DFT results

Compound & Space group & System & Theory & Remark & Result \\
\hline
trigonal CaMg$_2$Sb$_2$ & P-3m1 & +1% biaxial (0001) strain at constant perpendicular cell length & PET-OMAD-S+D3(BJ) (machine-learned potential) & - & E$_{strain}$ 1.937 meV/atom; mean biaxial stress (tension positive) 1.139 GPa \\
ZrO2 & P42/nmc & +3% uniaxial strain along [110], other dimensions held & DFT-PBE & doubtful & hole effective mass m$_h$* harmonically averaged over directions 1.418 m₀ \\